DFT results

Crystal & Space group & Case & Method & Remark & Result \\
\hline
selenium–iridium neutral-atom pair in isolation & - & energies in the center-of-mass system, classical scattering by the repulsive branch of the lowest state identified & scalar-relativistic r²SCAN & not checked against measurements & momentum-transfer cross section (at 100 eV) 4.71 Å²; momentum-transfer cross section (at 300 eV) 3.13 Å²; momentum-transfer cross section (at 1000 eV) 1.78 Å²; momentum-transfer cross section (at 3000 eV) 0.991 Å² \\
amorphous phase of In-Ga-Zn-O with 3:2:1 cation stoichiometry & - & O atom (bonded to 3 In and 1 Zn; 3.87 Å from the defect) at interstitial H (charge +1; as a hydroxyl; nearest metals In at 2.6 Å, Ga at 2.6 Å, In at 2.8 Å, In at 3.1 Å and In at 3.1 Å) & DFT-r2SCAN & such values missed their lab check; a learned potential made the glass; includes a lasting rearrangement of the glass & quadrupole coupling C_Q of ¹⁷O 1.87 MHz; field-gradient asymmetry η 0.56 \\
HfF4 on amorphous Si3N4 (4.3 NH2 and 4.3 NH per nm²) & - & adsorbed without dissociation, 0.86/nm² & r²SCAN+rVV10 & one small patch, and a learned potential made the glass; the surface is metastable, as it has a lower form & shortest bond from adsorbate Hf to surface N 2.37 Å; shortest hydrogen bond (N-H···F, from the surface's H to the acceptor) 1.91 Å; largest change in Hf-F bond length on adsorption 0.092 Å \\
dissociation AlI* → Al* + I* on Al/Rh-terminated RhAl(110) & - & - & harmonic transition-state theory on r²SCAN+rVV10//rev-vdW-DF2 & the same calculation in rev-vdW-DF2 missed its lab check on barriers & log10 of the forward rate constant in s⁻¹ (200 °C) 7.0; log10 of the forward rate constant in s⁻¹ (300 °C) 7.9; log10 of the forward rate constant in s⁻¹ (400 °C) 8.5; log10 of the backward rate constant in s⁻¹ (300 °C, per site at unit coverages) 8.1; log10 of the reaction probability per collision from the gas (300 °C) 0.0 \\
an isolated pair of neutral Cr and Kr atoms & - & lowest electronic state found, head-on collision, by centre-of-mass energy & scalar-relativistic MP2 & not checked against measurements & distance of closest approach (at 1 eV) 2.248 Å; distance of closest approach (at 3 eV) 1.957 Å; distance of closest approach (at 30 eV) 1.343 Å; distance of closest approach (at 100 eV) 1.047 Å; distance of closest approach (at 300 eV) 0.805 Å; distance of closest approach (at 1000 eV) 0.564 Å \\
the gas-phase reaction SeMe(nPr) → SeMe + nPr & - & - & ωB97M(2)//PBE0-D3(BJ) & - & bond dissociation enthalpy at 298 K 264.2 kJ/mol \\
amorphous InGaZnO4 of low density (5.24 g/cm³) & - & O atom (neighbours Ga at 1.81 Å (which has 4 O), Zn at 1.99 Å (3 O), In at 2.11 Å (5 O); 3.18 Å from the defect) at an O vacancy holding one H (charge 0; as H on metal; the missing O was bonded to 1 Ga and 2 Zn; nearest metals Ga at 1.7 Å, Zn at 1.8 Å, Zn at 1.8 Å, In at 3.1 Å and Zn at 3.5 Å) & HSE06 on r²SCAN geometries & not checked against measurements; a learned potential made the glass; it may ionize in a larger cell; this form is never the stable one in HSE06 & isotropic ¹⁷O hyperfine coupling -59.9 MHz; principal ¹⁷O hyperfine value (smallest in size) -51.7 MHz; principal ¹⁷O hyperfine value (middle in size) -51.8 MHz; principal ¹⁷O hyperfine value (largest in size) -76.1 MHz \\
reaction Cu(hfac)* + O* → Cu* + CF3C(O)2CHC(CF3)O* on Cu(111) & - & hfac: hexafluoroacetylacetonate & RPBE//rev-vdW-DF2 & this method puts whole depositions too far uphill & reaction energy (each species adsorbed separately) 1.41 eV \\
4H-SiC & - & nearest-neighbor V_Si–C_Si pair, 4H polytype, charge -1, spin 3/2, on the hexagonal site of Si and the quasi-cubic site of Si, about Cs symmetry, nucleus: Si with 4 C at 1.87 to 1.92 Å, 1.88 Å from the atom with the most spin, mean of 2 alike & DD-PBE0 on HSE06 geometries & - & net spin on the atom (in its Voronoi cell) 0.008 electrons \\
vacancy-compensated Al-doped HfO2 (monoclinic, P21/c) with 12.5% Al on cation sites and 3.12% vacancies on O sites & - & lattice-matched to the polar phase's (111) plane under -2% biaxial strain, own minimum-energy orientation, cation disorder from a single Hf28Al4O62 SQS & DFT-PBEsol & not checked against measurements & shortest edge of the pseudocubic cell 5.017 Å; middle edge of the pseudocubic cell 5.085 Å; longest edge of the pseudocubic cell 5.304 Å \\
Y3Cu4Si4 & Immm & axes a < b < c & DFT-r2SCAN & - & lattice constant a 4.128 Å; lattice constant b 6.526 Å; lattice constant c 13.662 Å \\
transition state of the gas-phase oxidative addition Pt(CH3)2(cod) + CH3OH → PtH(CH3O)(CH3)2(cod) & - & singlet path; cod: 1,5-cyclooctadiene & ωB97X-D3(BJ) & - & magnitude of the imaginary frequency 886 cm-1; total Hirshfeld charge on the first reactant's atoms 0.20 e \\
Cu at the (10-11)[1-210] symmetric tilt grain boundary of hcp Ru & - & solute at the Ru site with the most free volume, 1 atom per 0.66 nm² & DFT-r2SCAN & this method missed its lab check & segregation energy from a substitutional site in bulk Ru (negative if bound) -0.04 eV \\
Mo self-adatom on Mo(110) with 25 at.% Cu in the outermost layer & - & - & transition-state theory on PBEsol with r²SCAN+rVV10's prefactor & not checked against measurements; the added element's arrangement is assumed; the prefactor is assumed, and may be tenfold off & rate per path of exchange with a surface atom (25 °C) 2.6e-05 s⁻¹; rate per path of exchange with a surface atom (100 °C) 0.064 s⁻¹; rate per path of exchange with a surface atom (250 °C) 480 s⁻¹; rate per path of exchange with a surface atom (400 °C) 66000 s⁻¹ \\
CaHg2 & P6/mmm & cell and coordinates from the r²SCAN meta-GGA & DFT-PBEsol & - & product ρλ of resistivity and mean free path (constant mean free path, along a) 16.4 ×10⁻¹⁶ Ω m²; product ρλ of resistivity and mean free path (constant mean free path, along c) 13.4 ×10⁻¹⁶ Ω m²; product ρλ of resistivity and mean free path (constant mean free path, from the conductivity's mean over directions) 15.3 ×10⁻¹⁶ Ω m² \\
amorphous silicon oxycarbide with 9% C and no H (modelled as Si42C10O64) & - & reaction Si-O + H2O → Si-OH + H-O of one molecule with one Si-O bond, at one 1.61 Å bond picked as typical, with the attacked Si bonded to 4 O, and the leaving O to 2 Si at an angle of 129° to the bond & r²SCAN on r²SCAN+rVV10 geometries & barely checked against measurements; the glass is a bond-switching model; probably about 0.2 eV too low, to judge by coupled cluster on molecules; the attacked bond doesn't fully break & transition-state energy (relative to the free gas and the empty glass) 1.47 eV; activation barrier (from the molecule's lowest state beside the bond) 1.79 eV \\